{"formula": "m-hafnium oxide", "case": "point defect Ta_i, q = 0, S = 1/2, approximately C1 symmetry", "xc": "r2SCAN on HSE06 geometries", "total net spin on hafnium atoms [electrons]": 0.37, "total net spin on oxygen atoms [electrons]": 0.27, "total net spin on tantalum atoms [electrons]": 0.37}